α-cristobalite SiO2(101) with 4.9 single silanols per nm², C atom (in C5H13OSi; bonded to 3 H and Si; one of 2 alike) of the adsorbed product of the step O-SiMe2(NMe2)* + iPrOH → O-SiMe2(OiPr)* + HNMe2 (earlier: SiMe2(NMe2)2 binds at O-H and loses NMe2 as HNMe2), coverage 0.61 per nm²; HSE06 ΔSCF on r2SCAN+rVV10 geometries (remark: its lab check passed, but had no case like this; the product may have lower forms); BE(C 1s) relative to E_vac of the surface prior to adsorption (single-line experimental calibration) 290.15 eV